First-principles data

DFT-r2SCAN predicts that trigonal Sc2TiN3 [#164] has a ΔH_f of -2.1 eV/atom. DFT-r2SCAN predicts that orthorhombic LaSiAs3 [#33] has a ΔH_f of -0.8 eV/atom. r²SCAN+rVV10 gives tetragonal CoGa2 [#140] a ΔH_f of -0.1 eV/atom. DFT-r2SCAN predicts that orthorhombic YTl [#63] (no spin) has a ΔH_f of -0.5 eV/atom. r²SCAN+U predicts that Co7O2(AsO6)(AsO4) [Imma] has a ΔH_f of -1.4 eV/atom. r²SCAN0 gives cubic KLu3F10 [#225] a ΔH_f of -4.3 eV/atom. DFT-r2SCAN gives orthorhombic Ti3MnB4 [#47] a ΔH_f of -0.9 eV/atom. DFT-r2SCAN predicts that monoclinic Nb3NiSi3 [#12] has a ΔH_f of -0.7 eV/atom. DFT-r2SCAN predicts that trigonal Ta3Mo2Os [#164] has a ΔH_f of -0.4 eV/atom. DFT-r2SCAN predicts that half-Heusler TaCoSn [F-43m] has a ΔH_f of -0.2 eV/atom. DFT-r2SCAN gives trigonal InGeO3 [#162] a ΔH_f of -1.7 eV/atom. DFT-r2SCAN predicts that tetragonal Ba2MgF6 [#139] has a ΔH_f of -4.1 eV/atom. r²SCAN+D4 gives alpha-diarsenic tritelluride [#12] a ΔH_f of 0.0 eV/atom. As measured, it has a formation enthalpy of -9 kcal/mol, or -0.0781 eV/atom (298 K). DFT-r2SCAN predicts that trigonal Fe2Ni [#164] has a ΔH_f of 0.0 eV/atom. r²SCAN+U predicts that rhombohedral Li2Mn3F8 [#166] has a ΔH_f of -3.0 eV/atom. r²SCAN+rVV10 predicts that orthorhombic HgZn2Te2Se [#36] has a ΔH_f of -0.5 eV/atom.